InGaAl2P4 (Amm2) by LDA → volume 21.1 Å3/atom
Ga2Al5As2Sb5 (No. 160), uniaxially strained by -1.2% along [0001] by PBEsol → volume 27.0 Å3/atom
GeSi3 (No. 115) by GFN1-xTB (tight binding) → volume 22.6 Å3/atom
Cu-Ag-Pd compound CuAg2Pd (No. 139) by PBEsol → volume 14.8 Å3/atom